First-principles data

[r2SCAN with spin–orbit coupling] Au₂Be intermetallic (I4/mmm) (remark: not checked against measurements): electron-phonon coupling constant λ = 0.556, transport electron-phonon coupling constant λtr along a = 0.582, transport electron-phonon coupling strength λtr for current along c = 0.610, ω_log = 10.3 meV
[RPBE] ZrSi2 (Cmcm) (remark: not checked against measurements): electron-phonon coupling constant λ = 0.218, transport electron-phonon coupling constant λtr along a = 0.216, b-axis transport EPC constant = 0.221, transport electron-phonon coupling strength λtr for current along c = 0.213, ω_log = 26.3 meV
[r²SCAN] hexagonal VB₂ (remark: not checked against measurements): electron-phonon coupling constant λ = 0.315, transport electron-phonon coupling constant λtr along a = 0.402, transport electron-phonon coupling strength λtr for current along c = 0.393, ω_log = 43.6 meV
[GGA-PBEsol] ZrAu₃ intermetallic (Pmmn), with the a axis shorter than b (remark: not checked against measurements): electron-phonon coupling constant λ = 0.398, transport electron-phonon coupling constant λtr along a = 0.395, b-axis transport EPC constant = 0.441, transport electron-phonon coupling strength λtr for current along c = 0.446, ω_log = 9.93 meV
[GGA-PBEsol] NiAs-type RhTe (remark: not checked against measurements): electron-phonon coupling constant λ = 0.594, transport electron-phonon coupling constant λtr along a = 0.588, transport electron-phonon coupling strength λtr for current along c = 0.795, ω_log = 11.3 meV
[GGA-PBEsol] zirconium cobalt silicide (ZrCo₂Si₂) (I4/mmm) (remark: not checked against measurements): electron-phonon coupling constant λ = 0.206, transport electron-phonon coupling constant λtr along a = 0.229, transport electron-phonon coupling strength λtr for current along c = 0.214, ω_log = 24.7 meV
[GGA-PBEsol] hcp Pb (remark: not checked against measurements; the phonons aren't converged; the lattice has imaginary phonons at 295 K in one or more functionals): electron-phonon coupling constant λ = 1.19, transport electron-phonon coupling constant λtr along a = 1.03, transport electron-phonon coupling strength λtr for current along c = 0.999, ω_log = 5.13 meV [measured: Pb (phase not stated): electron–phonon coupling constant = 1.55 (crystalline)]
[GGA-PBEsol] Li₂PdAl intermetallic (F4̄3m) (remark: not checked against measurements): electron-phonon coupling constant λ = 0.356, transport e-ph coupling strength λtr = 0.374, ω_log = 18.2 meV